CsW2O6 (Fd-3m); DFT (PBEsol); B_0: 131 GPa
Hf₂MoC₃ (P-3m1), (10-12) face; the study of adsorption in HSE06 (starting from r2SCAN's structures); O adsorption energy (HSE06): -0.121 eV
YTa₃C₄ (R-3m); DFT (r2SCAN); B_0: 274 GPa
TlGe₃SbTe₅ (R3m); r2SCAN+rVV10; V/N: 29.3 Å^3/atom